## Ti4ReN5 [I4/m]
DFT (r2SCAN) results
atomic volume: 9.6 A^3/atom

## K3La4InSe8 [R-3m]
r²SCAN+rVV10 results
net magnetic moment μ: 0.00 Bohr magnetons per atom

## CuPdSi2O6 [No. 51]
r²SCAN+U+rVV10 results
net magnetic moment μ: 0.00 Bohr magnetons per atom

## MnFeOs3 (001) [No. 63], slab: large
RPBE results
N adsorption energy (RPBE): -0.94 eV
O adsorption energy (RPBE): -0.61 eV
ΔE_N* − ΔE_O* (RPBE): -0.33 eV

## Pr3RhTe4 (10-10) [No. 145]
r²SCAN+rVV10 results
surface energy γ: 0.84 J/m²

## 10H-silicon carbide [No. 156]
hybrid DFT (HSE06) results
calculated smallest direct band-gap energy Eg,dir: 4.56 eV
measured: SiC (3C, F-43m): smallest direct gap = 6.0 eV (298 K)

## Na6MgCd3Sb2O12 [No. 3]
HISS results
calculated bandgap energy Eg from HISS: 4.32 eV

## BeGa2SiN4 [I-4], (103) surface
DFT (r2SCAN) results
remark: may be polar
surface energy γ: 2.90 J/m²

## Gd4Sb3 [I-43d]
r²SCAN+rVV10 results
bulk modulus B: 69 GPa

## Y6GeTe5 (01-14) [No. 164]
DFT (r2SCAN) results
remark: on (01−14), next to Ge and Y
kinetic barrier to dissociative adsorption of H2 gas with the r2SCAN meta-GGA: 0.46 eV
r2SCAN H2* dissociation barrier: 0.65 eV
r²SCAN transition state energy for dissociative chemisorption of H2: 0.46 eV
H2 dissociated-state energy with the fragments next to each other (r2SCAN meta-GGA): 0.30 eV

## Ni4O7 [P3m1], (01-12) surface
DFT (r2SCAN) results
remark: may be polar
surface energy γ: 0.73 J/m²

## ThCo4B [No. 191], double counting: fixed, kelvin: 600
r²SCAN+DMFT at 600 K with a fixed double counting, paramagnetic results
band gap of the paramagnetic state from DMFT: 0.0 eV
maximum single-axis long-lived local moment of the paramagnetic phase from DMFT: 0.69 μB
largest single-axis instantaneous local moment from dynamical mean-field theory: 1.53 μB

## wurtzite aluminum phosphide
DFT (r2SCAN) results
atomic volume: 20.5 A^3/atom

## Y3Ge2Te [No. 59]
DFT (r2SCAN) results
atomic volume: 25.0 A^3/atom

## ordered AlSe0.5S0.5 [No. 160], Cd at the Al position
the study of a defect (r²SCAN+rVV10, against HSE06's band edges) results
defect formation energy at mid-gap under the most favorable growth conditions: 0.99 eV

## Sn2RuTe2 [P21], (100) surface
r²SCAN+rVV10 results
valence band maximum below the vacuum level: 4.45 eV

## Li3Cu [No. 225], face: (1 0 0)
a learned potential, on slabs that it relaxed and DFT didn't results
mean surface energy γ of the equilibrium morphology (slabs relaxed by ML force field, not by DFT): 0.67 J/m²
Wulff area fraction of the main facet family from slabs relaxed with a machine-learning potential but not with DFT: 36 %
Wulff shape flatness (MLIP-relaxed slabs, no DFT relaxation): 1
elongation of the Wulff construction from slabs optimized with a machine learning interatomic potential but not with DFT: 1
Wulff particle sphericity Ψ (surface slabs relaxed by a machine-learning force field, not DFT): 0.99
Wulff area fraction of {100} from slabs relaxed with a machine-learned potential and not with DFT: 8 %

## Na2Ir3O9 [Cmcm]
DFT (r2SCAN) results
bulk modulus B: 79 GPa

## ErIr2Al3 (11-21) [No. 191]
DFT (r2SCAN) results
surface energy γ: 1.73 J/m²

## Ag2MgSn2Cl8 [No. 12]
r²SCAN+rVV10 results
calculated bandgap: 3.35 eV

## K2NaSrCaY3Mn4O16 [No. 11]
DFT (r2SCAN) results
remark: the magnetic order is undecided
maximum local magnetic moment: 2.34 μB
saturation magnetization: 0.20 T
E(lowest non-FM order) − E(FM): -7.1 meV per magnetic atom

## CaNi2Si2 [I4/mmm], (105) surface, no spin
DFT (r2SCAN) results
surface energy γ: 1.42 J/m²

## Au5Al6O12 (21-30) [No. 189]
DFT (r2SCAN) results
surface energy γ: 1.21 J/m²

## Cu3AuGaAl3O8 [R-3m]
DFT (r2SCAN) results
clamped-ion permittivity ε∞ computed with the r2SCAN functional: 5.83

## LaBi3O4S2 [Pm]
DFT (r2SCAN) results
density ρ: 7.99 g/cm³
formation energy ΔEcp relative to the most competing phases: 30 meV/atom
crystal binding energy relative to isolated atoms: 4.42 eV per atom

## Mo3Ge [No. 129]
DFT (r2SCAN) results
density ρ: 9.73 g/cm³
formation energy ΔEcp relative to the most competing phases: 124 meV/atom
crystal binding energy relative to isolated atoms: 5.22 eV per atom
D(EF): 0.36 per eV per atom
measured: Mo3Ge (β-W type, Pm-3n): density = 9.97 g/cm³ (X-ray density)

## Co6GaAlB6 [No. 63]
DFT (r2SCAN) results
remark: the magnetic order is undecided
net magnetic moment μ: 0.00 Bohr magnetons per atom

## AgVMoO5(TeO3) [P-1]
DFT (r2SCAN) results
atomic volume: 15.1 A^3/atom

## ScOs5Al7 [No. 107]
DFT (r2SCAN) results
shear modulus: 120 GPa
Young's modulus E: 301 GPa

## CsTh2As3 [P-6m2]
r²SCAN+rVV10 results
calculated bandgap: 0.98 eV

## B33 ZrAl (021)
DFT (r2SCAN) results
workfunction: 4.46 eV

## NbO(AsO4) [No. 85]
hybrid DFT (HSE06) results
calculated bandgap: 4.74 eV